Relaxed structures from a DFT study of Ir on Zn's site in Zn4SeS3 (P-43m)

They can include metastable forms and reference structures, such as a clean host or a free molecule. Learned potentials proposed many of the starting structures, and made any amorphous part.

A periodic cell (IrS18Se6Zn23, charge -3), relaxed in HSE06:
48
Lattice="-5.4591 -5.4591 5.4591 -5.4591 5.4591 5.4591 -5.4591 0 -10.9182" pbc="T T T"
S -8.078 0.06 -8.203
Zn -6.671 1.429 -6.793
S -8.181 -2.746 -5.732
S -8.133 2.799 -5.497
Se -10.821 -0.001 -5.434
Se -5.62 -0.108 -5.235
Zn -9.372 1.445 -4.06
Zn -12.155 4.151 -4.084
Zn -12.176 -1.483 -4.002
Zn -4.085 1.347 -4.023
Ir -8.849 -4.035 -3.902
Zn -7.236 -1.918 -3.797
S -13.591 -0.062 -2.775
S -10.859 2.706 -2.768
S -10.776 -2.795 -2.736
S -8.148 0.001 -2.687
S -2.591 0.018 -2.718
Zn -7.257 -3.754 -1.869
Zn -12.249 1.37 -1.473
Zn -6.755 1.454 -1.457
Zn -9.521 -1.42 -1.39
Zn -3.906 -1.364 -1.368
Zn -9.697 3.956 -1.147
S -8.193 -2.734 0.045
Se -10.818 0.049 -0.002
Se -5.385 0.005 0.006
Se -16.139 0.116 0.11
S -8.117 2.654 0.071
Zn -12.936 -0.589 0.968
Zn -6.761 4.109 1.316
Zn -6.818 -1.425 1.367
Zn -3.964 1.417 1.389
Zn -9.43 1.357 1.486
S -10.847 -2.708 2.709
S -5.397 -2.735 2.671
S -5.422 2.719 2.699
S -8.091 -0.053 2.788
S -10.702 2.749 2.803
S -13.687 -0.3 3.113
Zn -4.013 -1.345 3.966
Zn -6.696 -4.085 4.114
Zn -9.538 -1.435 4.094
Zn -6.78 1.388 4.087
Se -10.913 0.088 5.366
S -8.087 -2.728 5.456
S -8.063 2.747 5.507
Zn -9.465 1.333 6.807
Zn -9.543 -1.385 9.512

A periodic cell (IrS18Se6Zn23, charge +1), relaxed in HSE06 with forces of up to 0.18 eV/Å left:
48
Lattice="-5.4591 -5.4591 5.4591 -5.4591 5.4591 5.4591 -5.4591 0 -10.9182" pbc="T T T"
Zn -6.837 -1.351 -9.48
Zn -7.012 1.313 -6.71
S -8.047 -2.887 -5.568
Se -10.9 -0.086 -5.442
Se -5.467 -0.022 -5.433
S -8.248 2.756 -5.404
Se -10.805 -5.302 -5.337
Zn -6.822 -1.467 -4.057
Zn -9.516 1.342 -4.052
Ir -9.524 -3.732 -4.039
S -10.862 2.753 -2.779
S -8.195 -0.084 -2.745
S -2.704 0.004 -2.702
S -11.058 -2.867 -2.588
Zn -12.181 1.314 -1.545
Zn -6.852 -4.021 -1.413
Zn -9.509 -1.466 -1.378
Zn -4.039 -1.392 -1.376
Zn -14.954 -1.345 -1.375
Zn -6.873 1.377 -1.425
Zn -9.528 4.125 -1.437
S -8.182 2.772 -0.057
S -8.185 -2.761 0.024
Se -10.877 -0.019 -0.025
Se -5.467 0.007 -0.002
Zn -9.533 -4.059 1.434
Zn -6.855 -1.395 1.397
Zn -12.341 -1.34 1.368
Zn -9.477 1.412 1.368
Zn -4.099 1.405 1.431
Zn -6.854 4.064 1.395
S -13.766 0.187 2.588
S -5.455 -2.759 2.705
S -10.97 -2.7 2.708
S -8.175 0.008 2.727
S -10.869 2.715 2.734
S -2.77 -0.028 2.758
S -5.46 2.772 2.784
Zn -9.533 -1.394 4.032
Zn -6.865 -4.02 4.061
Zn -4.056 -1.483 4.053
Zn -6.833 1.371 4.084
Se -10.937 0.003 5.425
S -8.23 -2.75 5.453
S -8.124 2.76 5.473
Zn -6.89 -1.466 6.848
Zn -9.503 1.403 6.813
S -8.176 -0.022 8.147

A periodic cell (IrS18Se6Zn23, charge +3), relaxed in DD-RSH-CAM with forces of up to 0.37 eV/Å left:
48
Lattice="-5.4591 -5.4591 5.4591 -5.4591 5.4591 5.4591 -5.4591 0 -10.9182" pbc="T T T"
Zn -6.929 -1.45 -9.445
Zn -6.948 1.28 -6.786
S -8.2 2.721 -5.47
Se -10.841 -5.379 -5.364
S -8.264 -2.814 -5.364
Se -10.915 -0.001 -5.443
Se -5.469 -0.016 -5.437
Ir -9.497 -4.061 -4.032
Zn -9.521 1.387 -4.046
Zn -6.812 -1.361 -3.94
S -10.838 -2.823 -2.801
S -8.197 0.01 -2.716
S -2.717 -0.007 -2.684
S -10.941 2.722 -2.724
S -5.486 2.725 -2.711
Zn -12.273 1.283 -1.482
Zn -14.927 -1.446 -1.448
Zn -4.064 -1.388 -1.367
Zn -6.856 1.396 -1.366
Zn -6.793 -3.96 -1.325
Zn -9.421 -1.366 -1.334
Zn -9.609 3.964 -1.309
S -8.214 -2.762 0.034
Se -10.917 -0.01 -0.005
Se -5.483 -0.018 0.016
S -8.183 2.741 0.005
Zn -12.24 -1.498 1.317
Zn -6.876 -1.401 1.411
Zn -9.481 1.389 1.41
Zn -4.135 1.4 1.416
Zn -6.873 4.077 1.416
Zn -9.526 -4.077 1.463
S -5.465 -2.776 2.712
S -8.186 -0.01 2.742
S -2.764 -0.02 2.736
S -13.726 0.069 2.666
S -10.891 2.719 2.732
S -5.485 2.758 2.766
Zn -6.93 -3.975 4.022
Zn -9.533 -1.389 4.044
Zn -4.195 -1.364 3.985
Zn -6.875 1.394 4.059
Se -10.949 -0.02 5.44
S -8.241 -2.758 5.47
S -8.166 2.744 5.462
Zn -6.946 -1.363 6.738
Zn -9.533 1.394 6.799
S -8.209 -0.024 8.163

A periodic cell (IrS18Se6Zn23, charge +2, net moment 1 μB), relaxed in DD-RSH-CAM with forces of up to 0.38 eV/Å left:
48
Lattice="-5.4591 -5.4591 5.4591 -5.4591 5.4591 5.4591 -5.4591 0 -10.9182" pbc="T T T"
Zn -6.893 -1.405 -9.452
Zn -6.982 1.296 -6.75
S -8.149 -2.861 -5.46
Se -10.916 -0.054 -5.434
Se -5.471 -0.018 -5.435
S -8.23 2.734 -5.434
Se -10.844 -5.348 -5.35
Ir -9.53 -3.935 -4.041
Zn -6.813 -1.417 -3.995
Zn -9.527 1.36 -4.046
S -10.966 -2.846 -2.685
S -8.203 -0.049 -2.731
S -2.714 -0.006 -2.688
S -10.91 2.733 -2.744
S -5.507 2.738 -2.729
Zn -12.235 1.294 -1.504
Zn -6.822 -3.991 -1.366
Zn -14.948 -1.396 -1.403
Zn -9.472 -1.425 -1.354
Zn -4.054 -1.392 -1.362
Zn -6.874 1.379 -1.397
Zn -9.569 4.048 -1.378
S -8.203 -2.768 0.033
Se -10.898 -0.015 -0.009
Se -5.484 -0.008 0.011
S -8.186 2.759 -0.03
Zn -12.296 -1.421 1.344
Zn -6.872 -1.402 1.409
Zn -9.478 1.402 1.389
Zn -4.128 1.398 1.433
Zn -6.868 4.066 1.41
Zn -9.533 -4.073 1.455
S -13.738 0.125 2.629
S -5.468 -2.773 2.714
S -8.186 -0.004 2.738
S -10.877 2.715 2.738
S -2.778 -0.031 2.759
S -5.479 2.763 2.786
Zn -6.908 -3.998 4.048
Zn -9.54 -1.396 4.04
Zn -4.129 -1.44 4.035
Zn -6.857 1.375 4.08
Se -10.949 -0.014 5.436
S -8.25 -2.758 5.468
S -8.148 2.748 5.475
Zn -6.929 -1.423 6.803
Zn -9.528 1.396 6.808
S -8.203 -0.023 8.161

A periodic cell (IrS18Se6Zn23, charge +1, net moment 2 μB), relaxed in DD-RSH-CAM with forces of up to 0.22 eV/Å left:
48
Lattice="-5.4591 -5.4591 5.4591 -5.4591 5.4591 5.4591 -5.4591 0 -10.9182" pbc="T T T"
Zn -6.848 -1.361 -9.483
Zn -6.935 1.347 -6.788
S -8.185 -2.816 -5.521
Se -10.879 -5.314 -5.427
Se -10.908 -0.027 -5.449
Se -5.478 -0.028 -5.447
S -8.205 2.754 -5.436
Zn -9.517 1.384 -4.058
Ir -9.482 -3.977 -4.028
Zn -6.853 -1.442 -4.043
S -10.977 -2.818 -2.732
S -8.2 -0.04 -2.744
S -2.717 -0.003 -2.719
S -5.473 2.724 -2.732
S -10.889 2.758 -2.745
Zn -12.241 1.349 -1.476
Zn -6.817 -4.033 -1.36
Zn -14.942 -1.362 -1.394
Zn -9.504 -1.441 -1.401
Zn -4.056 -1.391 -1.391
Zn -6.868 1.381 -1.411
Zn -9.511 4.061 -1.375
S -8.201 -2.754 0.011
Se -10.898 -0.022 -0.02
Se -5.464 0.006 -0.001
S -8.172 2.73 -0.007
Zn -9.533 -4.076 1.415
Zn -12.295 -1.397 1.396
Zn -6.874 -1.384 1.384
Zn -9.497 1.393 1.389
Zn -4.096 1.416 1.415
Zn -6.851 4.062 1.401
S -5.464 -2.732 2.69
S -13.635 0.034 2.739
S -8.18 0.007 2.736
S -2.757 -0.002 2.738
S -10.896 2.716 2.73
S -5.455 2.769 2.778
Zn -6.903 -3.989 4.013
Zn -9.533 -1.389 4.04
Zn -4.099 -1.417 4.03
Zn -6.846 1.392 4.074
S -8.227 -2.734 5.452
Se -10.903 -0.002 5.468
S -8.137 2.772 5.463
Zn -6.887 -1.42 6.817
Zn -9.493 1.42 6.829
S -8.173 -0.003 8.161

A periodic cell (IrS18Se6Zn23, net moment 3 μB), relaxed in DD-RSH-CAM:
48
Lattice="-5.4591 -5.4591 5.4591 -5.4591 5.4591 5.4591 -5.4591 0 -10.9182" pbc="T T T"
Zn -6.866 1.397 -6.855
S -8.169 -2.709 -5.479
Se -10.916 -0.005 -5.459
Se -5.452 0.003 -5.467
S -8.191 2.729 -5.457
Zn -6.849 -1.391 -4.059
Zn -9.518 1.396 -4.062
Ir -9.493 -4.035 -4.038
S -10.934 -2.71 -2.714
S -5.457 -2.728 -2.73
S -8.187 0 -2.732
S -2.726 -0.003 -2.731
S -10.913 2.73 -2.735
S -5.452 2.722 -2.73
Zn -6.852 -4.057 -1.396
Zn -9.515 -1.392 -1.394
Zn -4.059 -1.398 -1.399
Zn -12.31 1.398 -1.408
Zn -6.857 1.396 -1.401
Zn -9.517 4.049 -1.394
S -8.186 -2.73 -0.002
Se -10.921 0.003 0.003
Se -5.457 -0.001 -0.001
S -8.185 2.722 0.004
Zn -9.512 -4.063 1.396
Zn -12.308 -1.41 1.396
Zn -6.859 -1.397 1.397
Zn -9.519 1.397 1.403
Zn -4.06 1.401 1.395
Zn -6.856 4.059 1.399
S -5.462 -2.729 2.727
S -13.628 -0.018 2.745
S -8.188 -0.001 2.73
S -2.728 0.004 2.723
S -5.459 2.726 2.729
Zn -4.063 -1.392 4.048
Zn -6.861 -4.056 4.057
Zn -9.52 -1.398 4.058
Zn -6.856 1.396 4.062
Zn -4.057 4.056 4.057
S -8.19 -2.729 5.456
Se -10.916 -0.001 5.461
S -8.188 2.727 5.457
Se -5.464 5.453 5.451
Zn -6.868 -1.392 6.855
Zn -9.521 1.401 6.859
Zn -6.86 4.056 6.859
S -8.192 0.004 8.19

A periodic cell (IrS18Se6Zn23, charge -1, net moment 2 μB), relaxed in DD-RSH-CAM:
48
Lattice="-5.4591 -5.4591 5.4591 -5.4591 5.4591 5.4591 -5.4591 0 -10.9182" pbc="T T T"
Zn -6.796 -1.341 -9.545
Zn -9.486 -1.462 -6.861
Zn -6.945 1.345 -6.775
S -8.045 -2.763 -5.597
Se -10.908 -0.065 -5.452
Se -10.831 -5.345 -5.374
Se -5.448 -0.022 -5.443
S -8.228 2.738 -5.419
Zn -6.859 -1.464 -4.084
Zn -9.518 1.365 -4.06
Ir -9.5 -3.653 -4.03
Zn -12.327 -1.457 -4.035
S -10.874 2.738 -2.768
S -8.191 -0.051 -2.738
S -2.725 -0.011 -2.727
S -5.48 2.734 -2.744
S -11.07 -2.754 -2.586
Zn -12.233 1.349 -1.485
Zn -9.486 4.119 -1.456
Zn -6.896 -4.101 -1.439
Zn -9.541 -1.464 -1.411
Zn -4.05 -1.411 -1.392
Zn -6.874 1.38 -1.422
Zn -15.007 -1.341 -1.342
S -8.176 -2.75 0.006
Se -10.894 -0.018 0.005
Se -5.459 0.002 -0.001
S -8.187 2.735 -0.022
Zn -9.525 -4.062 1.4
Zn -6.86 -1.406 1.397
Zn -12.371 -1.339 1.423
Zn -9.516 1.405 1.388
Zn -4.061 1.41 1.409
Zn -6.853 4.047 1.395
S -5.472 -2.744 2.72
S -8.184 0.001 2.732
S -2.751 -0.017 2.717
S -13.714 0.088 2.658
S -10.903 2.712 2.746
S -5.456 2.738 2.754
Zn -6.824 -4.108 4.09
Zn -9.53 -1.41 4.05
Zn -6.834 1.374 4.084
S -8.2 -2.746 5.438
Se -10.918 0 5.453
S -8.157 2.737 5.467
Zn -9.51 1.406 6.855
S -8.2 -0.014 8.167

A periodic cell (IrS18Se6Zn23, charge -2, net moment 1 μB), relaxed in DD-RSH-CAM:
48
Lattice="-5.4591 -5.4591 5.4591 -5.4591 5.4591 5.4591 -5.4591 0 -10.9182" pbc="T T T"
Zn -6.78 -1.29 -9.562
Zn -6.941 1.247 -6.7
S -8.03 -2.82 -5.716
Se -10.894 -0.064 -5.434
S -8.226 2.766 -5.447
Se -10.785 -5.268 -5.334
Se -5.571 -0.16 -5.304
Zn -9.516 1.434 -4.061
Zn -4.144 1.367 -4.108
Ir -9.323 -3.376 -3.87
Zn -7.245 -1.742 -3.805
S -10.898 2.769 -2.768
S -2.746 0.012 -2.721
S -8.146 0.161 -2.692
S -11.177 -2.822 -2.579
Zn -9.268 -1.741 -1.797
Zn -12.152 1.25 -1.485
Zn -4.06 -1.405 -1.402
Zn -6.832 1.519 -1.381
Zn -9.547 4.196 -1.429
Zn -15.022 -1.296 -1.329
Se -10.756 -0.152 -0.113
S -8.171 -2.785 0.028
Se -5.468 0.024 -0.006
S -8.21 2.8 0.004
Zn -9.567 1.378 1.314
Zn -6.886 -1.394 1.379
Zn -12.35 -1.259 1.357
Zn -4.063 1.42 1.416
Zn -6.87 4.065 1.428
S -10.922 -2.659 2.686
S -5.498 -2.743 2.697
S -8.175 0.035 2.719
S -2.785 -0.03 2.715
S -13.709 0.115 2.664
S -10.88 2.673 2.766
S -5.456 2.751 2.77
Zn -4.046 -1.489 4.048
Zn -9.507 -1.388 4.024
Zn -12.333 1.333 4.049
Zn -6.812 -4.128 4.097
Zn -6.827 1.377 4.098
S -8.213 -2.753 5.411
Se -10.89 -0.024 5.48
S -8.149 2.76 5.47
Zn -6.874 -1.491 6.868
Zn -9.496 1.423 6.86
S -8.195 -0.03 8.137

A periodic cell (IrS18Se6Zn23, charge -3), relaxed in DD-RSH-CAM:
48
Lattice="-5.4591 -5.4591 5.4591 -5.4591 5.4591 5.4591 -5.4591 0 -10.9182" pbc="T T T"
S -8.079 0.064 -8.199
Zn -6.668 1.423 -6.79
S -8.196 -2.751 -5.73
S -8.125 2.798 -5.499
Se -10.823 0.006 -5.428
Se -5.639 -0.122 -5.216
Zn -9.362 1.444 -4.057
Zn -12.145 4.159 -4.078
Zn -12.174 -1.489 -4.003
Zn -4.096 1.348 -4.021
Ir -8.826 -4.041 -3.898
Zn -7.216 -1.919 -3.808
S -10.865 2.695 -2.767
S -10.774 -2.813 -2.746
S -8.143 -0.007 -2.687
S -2.587 0.032 -2.715
Zn -7.227 -3.779 -1.861
Zn -12.256 1.361 -1.464
Zn -6.758 1.463 -1.47
Zn -9.514 -1.438 -1.4
Zn -3.898 -1.352 -1.36
Zn -9.718 3.94 -1.132
S -8.191 -2.75 0.043
Se -10.806 0.038 -0.007
Se -5.389 0.018 0.002
Se -16.121 0.124 0.122
S -8.117 2.651 0.072
Zn -12.917 -0.605 0.989
Zn -6.768 4.122 1.306
Zn -6.822 -1.424 1.359
Zn -3.965 1.423 1.39
Zn -9.428 1.35 1.489
S -10.876 -2.679 2.677
S -5.398 -2.73 2.665
S -5.431 2.729 2.693
S -8.085 -0.056 2.793
S -10.687 2.758 2.807
S -13.711 -0.307 3.122
Zn -4.022 -1.339 3.967
Zn -6.685 -4.08 4.122
Zn -9.553 -1.429 4.081
Zn -6.781 1.395 4.09
Zn -4.086 4.074 4.056
Se -10.927 0.109 5.347
S -8.097 -2.721 5.447
S -8.057 2.757 5.515
Zn -9.467 1.337 6.802
S -8.137 -0.068 8.137

A periodic cell (IrS18Se6Zn23, charge +1), relaxed in DD-RSH-CAM with forces of up to 0.26 eV/Å left:
48
Lattice="-5.4591 -5.4591 5.4591 -5.4591 5.4591 5.4591 -5.4591 0 -10.9182" pbc="T T T"
Zn -6.828 -1.339 -9.478
Zn -7.014 1.307 -6.706
S -8.043 -2.889 -5.575
Se -10.897 -0.102 -5.439
Se -5.466 -0.018 -5.424
S -8.251 2.754 -5.405
Se -10.802 -5.281 -5.338
Ir -9.533 -3.738 -4.056
Zn -6.816 -1.476 -4.061
Zn -9.516 1.334 -4.053
S -10.859 2.753 -2.783
S -5.524 2.764 -2.751
S -8.197 -0.1 -2.746
S -2.705 0.002 -2.701
S -11.057 -2.871 -2.588
Zn -12.177 1.306 -1.556
Zn -6.848 -4.018 -1.407
Zn -9.516 -1.475 -1.371
Zn -4.036 -1.392 -1.37
Zn -14.954 -1.337 -1.371
Zn -6.881 1.373 -1.428
Zn -9.535 4.132 -1.44
S -8.182 2.781 -0.065
S -8.185 -2.762 0.03
Se -10.874 -0.012 -0.022
Se -5.47 0.009 -0.002
Zn -9.536 -4.054 1.445
Zn -6.854 -1.396 1.4
Zn -12.348 -1.331 1.362
Zn -9.467 1.418 1.366
Zn -4.105 1.411 1.434
Zn -6.854 4.063 1.396
S -13.767 0.198 2.594
S -5.452 -2.765 2.7
S -8.171 0.009 2.73
S -10.863 2.714 2.738
S -2.773 -0.025 2.756
S -5.461 2.776 2.793
Zn -4.051 -1.491 4.044
Zn -9.534 -1.396 4.029
Zn -6.866 -4.019 4.058
Zn -6.828 1.367 4.091
Se -10.935 -0.001 5.424
S -8.235 -2.752 5.451
S -8.114 2.767 5.478
Zn -9.5 1.404 6.804
Zn -6.894 -1.477 6.854
S -8.18 -0.024 8.143
